Calculated properties

Mg4SiGe (P4/mmm) by vdW-DF => V/N 22.5 A^3/atom
PbMg2Se2Te (Cmc21) by SevenNet-0 (machine-learned potential) => V/N 32.7 A^3/atom
PbCu4GeS4Se2 (Cm) by DFT-r2SCAN => V/N 20.7 A^3/atom
Pd2Sc3Mg (P4/mmm) by DFT-r2SCAN => V/N 19.5 A^3/atom